{"compound": "CaYAsSe", "space_group": "R3m", "system": "temp. 600 K", "method": "r²SCAN+rVV10", "50% quantile of the κL-weighted phonon frequency distribution [1/cm]": 82, "90% quantile of the κL-weighted phonon frequency distribution [1/cm]": 136}
{"compound": "β-PtO2", "space_group": "Pnnm", "system": "temp. 300 K", "method": "r2SCAN", "50% quantile of the κL-weighted phonon frequency distribution [1/cm]": 128, "90% quantile of the κL-weighted phonon frequency distribution [1/cm]": 202}
{"compound": "CuTiF6", "space_group": "P-1", "system": "temp. 300 K", "method": "r2SCAN", "50% quantile of the κL-weighted phonon frequency distribution [1/cm]": 66, "90% quantile of the κL-weighted phonon frequency distribution [1/cm]": 361}
{"compound": "CuInAl4S8", "space_group": "R3m", "system": "at 300 K", "method": "r2SCAN", "50% quantile of the κL-weighted phonon frequency distribution [1/cm]": 45, "90% quantile of the κL-weighted phonon frequency distribution [1/cm]": 140}